Computed values

Calculations on In-Ga-O in the amorphous phase (In:Ga at. ratio 1:1) (defect-free) with r2SCAN ΔSCF (remark: such values missed their lab check; a learned potential made the glass) yield a change in the mean O 1s − In 3d binding-energy difference relative to crystalline In2O3, highest of 8 quenched samples of 0.18 eV and a sample-to-sample variation (1σ) of the shift in the average O 1s minus In 3d binding-energy separation for 8 quenched samples of 0.06 eV.